Computed values

Crystal & Space group & System & Method & Remark & Result \\
\hline
zinc-blende SiC (3C, F-43m) with 3.12% Mg substitution on the C sublattice (1.5×10²¹ dopants/cm³) & - & ordered neutral dopants, r2SCAN lattice parameters of the pristine host, site symmetry 3m, spin-orbit coupling neglected & LAK on r2SCAN geometries & not checked against measurements; another form is close in energy, and other methods may prefer it & calculated VBM-referenced mean energy of the in-gap impurity band (IB) 1.53 eV; calculated low-energy edge of the impurity band in the forbidden gap, measured from the VB top 1.29 eV; calculated high-energy edge of the impurity band in the forbidden gap, measured from the top of the valence band 1.75 eV; fractional occupation of the impurity band in the band gap 100 %; degree of localisation on Mg of the impurity band in the gap 4 %; contribution of the atoms neighboring Mg to the in-gap impurity band 41 % \\
the second transition state in the aqueous cleavage of the Si-Si bond of SiH2(SiH3)-SiH3 (a cluster model of silicon) by HF2⁻ & - & 1 further explicit water, etchant at 1 mol/L, associative path; at this point: Si-Si breaks and 2 H transfers & B3LYP-D4/C-PCM & - & Si(central)–Si(leaving) bond length 3.514 angstrom; magnitude of the imaginary vibrational frequency 1279 cm⁻¹ \\
gaseous Bi2(Et)4 in the saturated vapor over solid Bi2(Et)4 & - & molecular crystal in the P21/c structure, primitive cell of 2 formula units & r2SCAN-D4//rev-vdW-DF2 & the same calculation in rev-vdW-DF2 missed its lab check on differences between like compounds; melting and decomposition are ignored; this method overstates metal-organics' vapor pressures, on average over tenfold & vapor mole fraction yi at P_sat = 1 Torr 1 \\
Si3N4 on the polar faces of Al0.25Ga0.75N & - & N atom (bonded to 3 Si at 1.70 to 1.78 Å; 1.8 Å from the defect's centre; 3.7 Å into the amorphous Si3N4 from the interface at the N face (000-1) of Al0.25Ga0.75N) at a Si dangling bond (backed by three N) (charge 0; spin moment 1 μB; 5.1 Å into the amorphous Si3N4 from the interface at the N face (000-1) of Al0.25Ga0.75N) in a stack & PBEsol ΔSCF on HSE06 geometries & atoms' shifts narrowly missed their lab check; one small model of the interface & initial-state contribution to the N 1s core-level shift relative to the same atom without the defect 0.06 eV; final-state (screening) contribution to the N 1s binding energy shift relative to the same atom in the defect-free structure -0.12 eV \\
gas-phase dissociation SiCl2(PMe3)⁻ (in loosely held pieces) → SiCl2⁻ + PMe3 & - & - & ωB97M-V//ωB97X-D3(BJ) & not checked against measurements & 0 K dissociation energy 0.32 eV \\
zero-bias junction of FE HfO2(001) (Pca2_1) with Ti-terminated TiN(111) on both sides & - & 8 cation planes thick, rock-salt TiN strained to fit the film, abrupt single-domain model, polarization counted from cubic fluorite, with 1 O added for each outermost cation at its top interface & spin-polarized r2SCAN+rVV10 on geometries relaxed without spin & not checked against measurements & ΔE (Pup state minus P_down state) -0.38 J/m² \\
wurtzite Al0.67Sc0.33N with C on 2.08% of the anion sites and O on 2.08% of the anion sites & - & stress-free, one quasi-random Al32Sc16CN46O cell, uniform polarization reversal through the layered hexagonal structure & GGA-PBEsol & not checked against measurements & transition-state energy for polarization switching, relative to the initial polar state 52.7 meV per formula unit; energy difference between the reversed and initial states at fixed dopant positions 8.8 meV per formula unit; spontaneous polarization Ps (half the switched charge along c) 104.8 μC/cm2 \\
decomposition of surface-bound HCOOH to surface-bound COOH and H on Ru(10-15) with 8.9 coadsorbed CO per nm² & - & slab cell with a surface area of 1.35 nm² & optB88-vdW//rev-vdW-DF2 & the same calculation in rev-vdW-DF2 missed its lab check on clean surfaces' barriers; the barrier may be too high, as the path starts above the reactants' lowest state; the layer rearranges into a higher form than its reference, and a lower one may exist; the search may have missed a lower arrangement of the layer; the clean surface's value is doubtful & change in transition-state energy from the clean surface, with both energies relative to the gas 0.84 eV \\
amorphous In-Ga-Zn oxide (In:Ga:Zn = 5:1:6) & - & O atom (bonded to 1 In, 1 Ga and 1 Zn; 2.90 Å from the defect) at an O vacancy holding one H (charge -1; as H on metal; the missing O was bonded to 2 In and 1 Ga; nearest metals Ga at 1.6 Å, In at 1.7 Å, In at 2.4 Å, Zn at 3.3 Å and Zn at 3.7 Å) & LAK on r2SCAN geometries & such values missed their lab check; a learned potential made the glass; it may ionize in a larger cell; metals trap two of the electrons, and in HSE06 such forms are almost never as stable as charge +1 & C_Q(¹⁷O) 4.27 MHz \\
the aqueous cleavage of the Zr-O bond of ZrF3-OSi(OH)3 (a cluster model of a silicate of Zr) by OH⁻ & - & 3 further explicit waters, etchant at 1 mol/L, hydrolysis & ωB97M-V/SMD//B3LYP-D4 & this method missed its lab check; the metal has fewer neighbors than in many solids, so may react far more easily than its film; the metal may hold too few waters; ωB97M-V's barriers on metals are below measured ones; forms with a further bridge, which can be much lower, were left out & ΔG‡ at 25 °C (maximum rise in G from the reactants or any prior minimum) 46.4 kJ/mol; log10 of the Eyring rate constant per bond (s⁻¹) at 25 °C and 1 M etchant 4.7 \\
indium gallium oxide (amorphous, 2 In per 1 Ga) & - & Ga atom (neighbours O at 1.87, 1.88, 1.90, 2.02 and 2.03 Å; nearest metal In at 3.27 Å), pristine structure from quench run 5 & LAK ΔSCF on r2SCAN geometries & not checked against measurements; a learned potential made the glass & Ga 2p core-level shift (CLS) from the mean Ga binding energy in the pristine film 0.12 eV \\
reactant complex of the gas-phase protolysis Sc(acac)3 + CH3OH → Sc(CH3O)(acac)2 + Hacac & - & singlet; Hacac: acetylacetone (enol), acac: acetylacetonate & ωB97X-D3(BJ) & - & entropy change from the isolated reactants at 298 K and 1 bar -150.1 J/(mol K); q_Hirshfeld (first reactant fragment) 0.06 e \\
SiH2(NEt2)2 adsorbed on Ge(100)-(2×1), with one Cl on each dimer atom & - & non-dissociative adsorption, θ = 0.39 nm⁻² & HSE06-D3//r2SCAN+rVV10 & not checked against measurements & adsorption energy, defined as E(adsorbate/surface) − E(surface) − E(free adsorbate) -0.53 eV \\
gas-phase ion-pair formation e⁻ + PtHMe(cod) → PtMe(cod)⁺ + H⁻ + e⁻ & - & cod: 1,5-cyclooctadiene & PBE0-D3(BJ)//ωB97X-D3(BJ) & not checked against measurements & Eth (thermochemical, 0 K) 8.66 eV \\
AlBr2I* → AlBr2* + I* over the clean Al-terminated D023-ZrAl3(110) surface & - & - & harmonic transition-state theory on RPBE//rev-vdW-DF2 & the saddle is mainly another motion than the bond's breaking & decadic logarithm of the forward rate coefficient in s⁻¹ at 200 °C 12.0; decadic logarithm of the forward rate coefficient in s⁻¹ at 300 °C 12.0; decadic logarithm of the forward rate coefficient in s⁻¹ at 400 °C 12.1; base-10 logarithm of the per-site reverse rate constant in s⁻¹ at 300 °C and unit coverages 9.5; log10 of the reactive sticking coefficient at 300 °C 0.0 \\
monoclinic HfO2 & P21/c & Ba on Hf's site next to interstitial Li, charge -1, atom: O with 1 Li at 1.89 Å, 2 Hf at 1.95 to 2.06 Å and 1 Ba at 2.40 Å, 1.9 Å from the defect & HSE06 ΔSCF on r2SCAN geometries & such values missed their lab check & O 1s binding energy shift with respect to the corresponding site in the pristine bulk -0.48 eV; O 1s core-level shift with respect to the site-averaged pristine bulk value -0.74 eV \\
the reactant complex of the gas-phase protolysis Cu(acac)2 + CH3CH(CH3)OH → Cu(CH3CH(CH3)O)(acac) + Hacac & - & doublet; Hacac: acetylacetone (enol), acac: acetylacetonate & PBE0-D3(BJ)//ωB97X-D3(BJ) & not checked against measurements & enthalpy at 298 K with respect to the infinitely separated reactants -34.2 kJ/mol \\
vanadium disilicide (VSi2) & P6222 & bromine interstitial (Br_i), lowest-energy site, Br kicks out Si and occupies its site, Br coordinated by 5 V and 9 Si, host Si displaced off-lattice & r²SCAN & - & d_min(Br-V) 2.52 angstrom; d_min(Br-Si) 2.67 angstrom; distance from Br to the nearest ideal Si lattice site (vacant) 0.02 angstrom \\
molybdenum disilicide (MoSi2) & I4/mmm & brittle cleavage along a (001) sheet of Ni solutes occupying Mo lattice sites, C11b structure with 2.44 Ni atoms per nm² (equivalently 1 per 4 2D primitive cells), neutral cell, separation between planes 1.33 Å apart, both cleavage faces terminated by Si & r²SCAN & - & rigid decohesion energy at an opening of 2.2 Å 4.053 J/m²; rigid separation energy in the large-separation limit 4.397 J/m² \\
niobium(IV) carbide (NbC) & Fm-3m & stretched along [111], otherwise unconstrained & r²SCAN & - & stored elastic energy at 1% elongation 1.6 meV per atom; stored elastic energy at 2.5% elongation 9.9 meV per atom; stored elastic energy at 5% elongation 38.9 meV per atom; stored elastic energy at 7.5% elongation 85.3 meV per atom; stored elastic energy at 10% elongation 147.9 meV per atom \\
adsorbed Ni atom on an isolated single layer of 2D antimony in the buckled honeycomb phase & - & - & r2SCAN+rVV10 + SOC & such values missed their lab check & acceptor level (0/−) above Ev 1.43 eV; acceptor level (0/−) below Ec -0.20 eV; ε(0/-1) − E_vac -3.37 eV \\
TiN(111) where the next N layer is entirely NH & - & reaction N-H* + ZrCl4 → N-ZrCl3* + HCl (first ligand exchange), in-plane supercell area 0.93 nm² & transition-state theory on r2SCAN+rVV10 & this method missed its lab check on barriers & log10 of the rate coefficient in s⁻¹ for crossing the barrier out of the adsorbed state at 100 °C 7.6; log10 of the rate coefficient in s⁻¹ for crossing the barrier out of the adsorbed state at 200 °C 8.8; log10 of the rate coefficient in s⁻¹ for crossing the barrier out of the adsorbed state at 300 °C 9.5; log10 of the rate coefficient in s⁻¹ for crossing the barrier out of the adsorbed state at 400 °C 10.0 \\
sinoite (disilicon dinitride oxide) & - & vanadium substitutional on silicon, total spin moment of 2 μB in the -1 charge state and 3 μB in the -2 charge state & r2SCAN + one-dimensional multiphonon theory with HSE06 coupling & one charge would lose its carrier to a band; the carrier changes its orbital on the way; such values missed their lab check badly, and real capture can be far faster & electron trapping cross-section at 300 K, direct multiphonon mechanism, trap charge -1 before capture 8.2e-24 cm² \\
antiferrodistortive strontium titanium oxide & - & cobalt substitutional on titanium (CoTi), total spin moment of 4 μB in the -1 charge state and 3 μB in the -2 charge state & r²SCAN & the spin is unsure; a lower electronic state was found; a real capture probably passes through an excited state; depends on the cell's size; may include a distortion of the host itself; from an extrapolated curve; such barriers missed their lab check, and real ones can be far lower & classical hole trapping barrier from configuration-coordinate potential energy curves, defect charge -2 before capture 0.20 eV \\